Calculated properties

compound	case	method	remark	net Rh growth per cycle (300 °C) [atoms/nm²]	net Rh growth per cycle (400 °C) [atoms/nm²]
thermal ALD growth of rhodium on Rh(111) using Rh(acac)(CO)2–O2–CH3OH cycles	doses: 10 Pa for 2 s then 100 Pa for 10 s then 100 Pa for 10 s, with 5 s purges, acac: acetylacetonate	a mean-field microkinetic model on optB88-vdW//rev-vdW-DF2 (worse than guessing on published processes)	this model missed its lab check; depends on steps whose barriers are unknown; the model has no sink for the precursor's carbon, so any that stays limits growth; unlimited, CVD-like growth from an endless supply of gas, with solid C favoured	26	510